Q: What does r2SCAN give for Gd₂O₄Zn in No. 12?
A: The largest spin moment on one atom is 6.912 μB.

Task: estimate the r2SCAN result for C₄HfSi₂Ta in No. 156.
Answer: lattice constant a 3.271 Å and lattice constant c 10.93 Å

Q: What does r2SCAN give for Al₄Co₇IrTa₄ in No. 227 (dopants far apart)?
A: The density of states within about 0.4 eV of the Fermi level is 0.190 states/eV per atom, the spin polarisation near the Fermi level is 97.95 %, the net spin moment of the cell is 16 μB and the largest spin moment on one atom is 1.300 μB.

Q: What does HSE06 give for the (001) Mo₃Nb₂W₂ surface in No. 12 (7.0 Å thin film) (remark: doubtful)?
A: The density of states within about 0.2 eV of the Fermi level is 0.675 states/eV per atom.

Q: What does LDA give for AgCaSe₄SrY in No. 10?
A: The energy of formation is -1.61 eV per atom.

Q: What does HSE06 give for a (001) film of IrBiO4 (about 7 Å thick (on the ordered crystal's own axes), with As for the outermost Bi)?
A: The electron affinity is 6.11 eV.

Task: estimate the PBEsol+DMFT result for the (010) F₄LiMn surface in No. 14 (9.3 Å thin film).
Answer: calculated band gap 3.50 eV

Task: estimate the PBEsol result for the (010) Fe₂Pd₅Pt₂ surface in No. 12 (5.7 Å thin film).
Answer: net moment 0.95 μB per atom

Q: What does PBEsol give for In₂Li₃ in No. 166?
A: The density of states within about 0.2 eV of the Fermi level is 0.207 states/eV per atom.

Task: estimate the HSE06 result for FeSc₄Zn₃ in No. 123.
Answer: density of states within about 0.2 eV of the Fermi level 0.506 states/eV per atom

Q: What does MACE-MPA-0 (machine-learned potential) give for Ti4CuAg11 in Pm-3m?
A: The shear modulus (Hill average) is 22.11 GPa, the Young's modulus (Hill average) is 61.24 GPa, the highest zone-centre vibration of the computed cell is 190.8 cm⁻¹ and the Poisson's ratio (Hill average) is 0.385.

Q: What does r2SCAN+D3(BJ)-ATM give for a neutral vacant Sn site (site 2 of 2) in a sheet of HfNbS₈Sn₂ (36-site supercell, all Δμ = 0 relative to the elemental phases)?
A: The defect formation energy is 3.64 eV.

Task: estimate the HSE06 result for the (10-10) Cu₂LiP₂Yb surface in No. 164 (10.2 Å thin film).
Answer: calculated band gap 0.00 eV

Task: estimate the PBEsol result for CaIn₈LaY₂ in No. 160.
Answer: density of states within about 0.4 eV of the Fermi level 0.585 states/eV per atom and energy of mixing from CaY3In8 and CaLa3In8 in the R3m structure 8.187 meV/atom

Task: estimate the PET-OMAD-S (machine-learned potential) result for the (010) ordered In₀.₂Al₀.₈As₀.₆Sb₀.₄ surface in No. 44 (6.3 Å thin film).
Answer: surface energy 0.66 J/m²

Task: estimate the HISS result for the (010) surface of Ca2AlSi in Amm2 (11.1 Å film) (remark: doubtful: it includes the strain energy of another functional's geometry).
Answer: surface energy 0.93 J/m²